First-principles data

TaWS<sub>4</sub> (P-6m2, hexagonal), Cl<sub>S</sub> center (next to 3 Ta), sublattice concentration 1/16 / PET-OMat-S (machine-learned potential) (remark: doubtful: it includes the strain energy of another functional's geometry) / substitutional energy: -0.7 eV
Ti2GeSi3 (C2221), As substituting for Ge, 1 in 4 / SevenNet-l3i5 (machine-learned potential) / substitutional energy: -0.1 eV